Calculations on a Ga atom (neighbours O at 1.83, 1.86 and 1.89 Å; H at 1.54 Å; nearest metal Ga at 3.06 Å; 1.54 Å from the defect) at interstitial H (charge -1; as H on metal; nearest metals Ga at 1.5 Å and In at 3.3 Å) in low-density amorphous structure of InGaZnO₄ at 4.75 grams per cubic centimetre with DFT (r2SCAN) (remark: such values missed their lab check; a learned potential made the glass; usually not the lowest form at this charge) yield a quadrupole coupling C_Q of ⁷¹Ga of -29.7 MHz and a field-gradient asymmetry η of 0.57.